Computed values

Hf$_2$TiZr$_6$Ag$_3$ (Cmmm, orthorhombic) by optB86b-vdW (remark: doubtful: it includes the strain energy of another functional's geometry) => energy of mixing from HfZr2Ag and TiZr2Ag in the P4/mmm structure 5.204 meV/atom